Calculated properties

1. a 4-atom Ta cluster on monolayer 1T-HfS2, lowest form found, unreacted with the surface: DFT-PBEsol (remark: the same calculation in r2SCAN+rVV10 missed its lab check; rests on an intact structure that is metastable against reacting with the surface) binding energy per atom against isolated adatoms (positive if bound) 0.21 eV, energy per atom relative to the bulk metal 2.38 eV, binding energy per atom against free atoms (positive if bound) 6.56 eV, energy to split into adsorbed clusters of 2 and 2 atoms 2.96 eV
2. Ag_2/CH3–Si(111) (one CH3 on each top-layer Si atom), putative global minimum, unreacted with the surface: r²SCAN+rVV10 (remark: this method missed its lab check; may include a change of the surface itself) binding energy per atom against isolated adatoms (positive if bound) 0.87 eV, energy to detach one atom as an isolated adatom 1.74 eV, energy per atom relative to the bulk metal 2.05 eV, binding energy per atom against free atoms (positive if bound) 1.12 eV
3. 6-atom Ir cluster on β-Si3N4(10-10) with 4.5 NH2 and 4.5 NH per nm², putative global minimum, unreacted with the surface: HSE06+D3(BJ)//r²SCAN+rVV10 (remark: the same calculation in r2SCAN+rVV10 missed its lab check; an atom lies within the surface; may include a change of the surface itself; rests on an intact structure that is metastable against reacting with the surface) binding energy per atom against isolated adatoms (positive if bound) 1.92 eV
4. Ag4 cluster adsorbed on the clean (-111) surface of monoclinic HfO2, putative global minimum, unreacted with the surface: DFT-PBEsol (remark: the same calculation in r2SCAN+rVV10 missed its lab check) binding energy per atom against isolated adatoms (positive if bound) 1.11 eV, energy to detach one atom as an isolated adatom 1.69 eV, energy per atom relative to the bulk metal 1.21 eV, binding energy per atom against free atoms (positive if bound) 1.88 eV, energy to split into adsorbed clusters of 2 and 2 atoms 0.66 eV
5. a 2-atom Au cluster on graphene, lowest form found, unreacted with the surface: DFT-PBEsol (remark: the same calculation in r2SCAN+rVV10 missed its lab check) binding energy per atom against isolated adatoms (positive if bound) 1.33 eV, energy to detach one atom as an isolated adatom 2.67 eV, energy per atom relative to the bulk metal 1.99 eV, binding energy per atom against free atoms (positive if bound) 1.74 eV
6. In3/Cu(111), putative global minimum, unreacted with the surface: RPBE (remark: the same calculation in r2SCAN+rVV10 missed its lab check) binding energy per atom against isolated adatoms (positive if bound) -0.02 eV, energy to detach one atom as an isolated adatom -0.01 eV, binding energy per atom against free atoms (positive if bound) 2.15 eV
7. Mo_5/α-MoO3(010) (clean surface), putative global minimum, unreacted with the surface: r²SCAN+rVV10 (remark: this method missed its lab check; an atom lies within the surface; a larger cell may hold a lower, longer shape) binding energy per atom against isolated adatoms (positive if bound) 0.11 eV, energy per atom relative to the bulk metal 1.05 eV, binding energy per atom against free atoms (positive if bound) 4.93 eV, energy to split into adsorbed clusters of 3 and 2 atoms -0.98 eV
8. Au6/Rh(111), putative global minimum, unreacted with the surface: DFT-PBEsol (remark: the same calculation in r2SCAN+rVV10 missed its lab check; a larger cell may hold a lower, longer shape) binding energy per atom against isolated adatoms (positive if bound) 0.33 eV, energy to detach one atom as an isolated adatom 0.55 eV, energy per atom relative to the bulk metal 0.03 eV, binding energy per atom against free atoms (positive if bound) 3.70 eV, energy to split into adsorbed clusters of 4 and 2 atoms 0.84 eV, energy to split into adsorbed clusters of 3 and 3 atoms 0.84 eV